Computed values

Crystal; System; Method; Remark; Result
amorphous indium gallium zinc oxide with an atomic ratio of In:Ga:Zn = 5:1:6; "O atom (neighbours Zn at 1.97 Å (which has 3 O), Zn at 1.99 Å (4 O), Zn at 2.00 Å (4 O), In at 2.33 Å (6 O); 2.31 Å from the defect) at an O vacancy (charge +1; the missing O was bonded to 4 Zn; nearest metals Zn at 1.8 Å, Zn at 1.8 Å, Zn at 1.9 Å, Zn at 2.1 Å and Ga at 3.4 Å)"; r2SCAN; "a learned potential made the glass; it may ionize in a larger cell; this form is never the stable one in HSE06"; "site-projected s spin magnetisation (PAW sphere) 0.005 electrons; p-projected spin density integrated over the atomic PAW sphere 0.037 electrons"
amorphous InGaZnO4 of low density (4.75 g/cm³); "Zn atom (neighbours O at 1.90, 1.93 and 1.94 Å; H at 1.76 Å; nearest metal Zn at 2.92 Å; 1.76 Å from the defect) at interstitial H (charge 0; as H on metal; nearest metals Zn at 1.8 Å, Zn at 1.8 Å, In at 2.7 Å, Ga at 2.9 Å and In at 3.1 Å)"; LAK on r²SCAN geometries; "a learned potential made the glass; the structure isn't a minimum in HSE06; this form is never the stable one in HSE06"; "site-projected s spin magnetisation (PAW sphere) -0.002 electrons; p-projected spin density integrated over the atomic PAW sphere 0.019 electrons; atomic d spin population ρ_d within the PAW radius 0.050 electrons"
amorphous indium gallium zinc oxide with an atomic ratio of In:Ga:Zn = 1:3:2; "Ga atom (neighbours O at 1.81, 1.84, 1.85 and 1.90 Å; nearest metal Ga at 2.81 Å; 4.28 Å from the defect) at interstitial H (charge 0; as H on metal; nearest metals Zn at 1.7 Å, Ga at 2.8 Å, Ga at 2.8 Å, Zn at 3.0 Å and Zn at 3.1 Å)"; r2SCAN; "a learned potential made the glass; the structure isn't a minimum in HSE06; this form is never the stable one in HSE06"; "site-projected s spin magnetisation (PAW sphere) 0.002 electrons; p-projected spin density integrated over the atomic PAW sphere 0.004 electrons; atomic d spin population ρ_d within the PAW radius 0.001 electrons"
amorphous In-Ga-Zn oxide (In:Ga:Zn = 4:1:1); "H atom (neighbours In at 1.78 Å (which has 5 O); nearest O at 2.70 and 2.72 Å) at an O vacancy holding one H (charge 0; as H on metal; the missing O was bonded to 2 In, 1 Ga and 1 Zn; nearest metals Zn at 2.0 Å, In at 2.3 Å, In at 2.3 Å, Ga at 2.3 Å and Ga at 3.3 Å)"; r2SCAN; "a learned potential made the glass; it may ionize in a larger cell; this form is never the stable one in HSE06"; site-projected s spin magnetisation (PAW sphere) 0.007 electrons
amorphous indium gallium zinc oxide with an atomic ratio of In:Ga:Zn = 1:1:2; "O atom (neighbours Zn at 1.88 Å (which has 3 O), Zn at 1.90 Å (4 O), In at 2.07 Å (5 O); H at 2.27 Å; 2.27 Å from the defect) at an O vacancy holding two H (charge +1; as two H on metals; the missing O was bonded to 1 In and 3 Zn; nearest metals Zn at 1.8 Å, Zn at 2.1 Å, In at 2.1 Å, Zn at 2.6 Å and Zn at 3.5 Å)"; LAK on r²SCAN geometries; "a learned potential made the glass; this form is never the stable one in HSE06"; "site-projected s spin magnetisation (PAW sphere) 0.002 electrons; p-projected spin density integrated over the atomic PAW sphere 0.092 electrons"
amorphous indium gallium zinc oxide with an atomic ratio of In:Ga:Zn = 1:1:4; "O atom (neighbours Ga at 1.85 Å (which has 4 O), Zn at 1.93 Å (4 O), Zn at 1.95 Å (3 O); 3.22 Å from the defect) at an O vacancy (charge +1; the missing O was bonded to 4 Zn; nearest metals Zn at 1.8 Å, Zn at 1.9 Å, Zn at 2.0 Å, Zn at 2.3 Å and Ga at 3.5 Å)"; HSE06 on r²SCAN geometries; "a learned potential made the glass; this form is never the stable one in HSE06"; "site-projected s spin magnetisation (PAW sphere) 0.002 electrons; p-projected spin density integrated over the atomic PAW sphere 0.048 electrons"
non-crystalline In-Ga oxide of metal composition In:Ga = 1:2; "Ga atom (neighbours O at 1.82, 1.82 and 1.86 Å; nearest metal In at 2.82 Å; 1.54 Å from the defect) at an O vacancy (charge +1; the missing O was bonded to 1 In and 2 Ga; nearest metals Ga at 1.5 Å, Ga at 2.1 Å, In at 2.2 Å, Ga at 3.4 Å and Ga at 3.4 Å)"; r2SCAN; "a learned potential made the glass; this form is never the stable one in HSE06"; "site-projected s spin magnetisation (PAW sphere) 0.042 electrons; p-projected spin density integrated over the atomic PAW sphere 0.084 electrons; atomic d spin population ρ_d within the PAW radius 0.015 electrons"
amorphous Ga-Zn oxide (Ga:Zn = 1:1); "O atom (neighbours Zn at 1.97 Å (which has 4 O), Ga at 1.99 Å (3 O), Ga at 2.01 Å (4 O), Zn at 2.11 Å (4 O); 4.8 Å from the defect) at an O vacancy holding one H (charge 0; as H on metal; the missing O was bonded to 2 Ga and 1 Zn; nearest metals Ga at 1.8 Å, Zn at 2.0 Å, Ga at 2.9 Å, Zn at 3.0 Å and Zn at 3.1 Å)"; LAK on r²SCAN geometries; "a learned potential made the glass; this form is never the stable one in HSE06"; "site-projected s spin magnetisation (PAW sphere) 0.008 electrons; p-projected spin density integrated over the atomic PAW sphere 0.059 electrons"
non-crystalline Ga-Zn oxide of metal composition Ga:Zn = 1:5; "Zn atom (neighbours O at 1.93, 1.97 and 2.01 Å; nearest metal Zn at 2.93 Å; 1.97 Å from the defect) at an O vacancy (charge +1; the missing O was bonded to 2 Ga and 1 Zn; nearest metals Ga at 1.6 Å, Zn at 2.0 Å, Ga at 2.9 Å, Zn at 3.0 Å and Ga at 3.4 Å)"; r2SCAN; "a learned potential made the glass; this form is never the stable one in HSE06"; "site-projected s spin magnetisation (PAW sphere) 0.011 electrons; p-projected spin density integrated over the atomic PAW sphere 0.022 electrons; atomic d spin population ρ_d within the PAW radius 0.014 electrons"
amorphous In-Ga-Zn oxide (In:Ga:Zn = 1:3:6); "Zn atom (neighbours O at 1.88, 1.92 and 2.03 Å; H at 1.72 Å; nearest metal Zn at 2.69 Å; 1.72 Å from the defect) at an O vacancy holding two H (charge +1; as two H on metals; the missing O was bonded to 4 Zn; nearest metals Zn at 1.8 Å, Zn at 2.1 Å, Zn at 2.5 Å, Zn at 2.8 Å and Ga at 3.4 Å)"; r2SCAN; "a learned potential made the glass; the structure isn't a minimum in HSE06; this form is never the stable one in HSE06"; "site-projected s spin magnetisation (PAW sphere) -0.005 electrons; p-projected spin density integrated over the atomic PAW sphere 0.005 electrons; atomic d spin population ρ_d within the PAW radius 0.031 electrons"